Computed values

formula	symmetry	theory	calculated smallest valence-to-conduction band gap at the same k-point [eV]	experimental value
W3MoSe8	Pmm2, No. 25	HSE06@PBE	1.487	-
Ga2PAs	P3m1	DFT (PBE)	0.700	GaP0.5As0.5 (alloy, F-43m): smallest direct gap = 2.04 eV (polycrystal, 1e+17 carriers per cm³, 300 K, electroreflectance)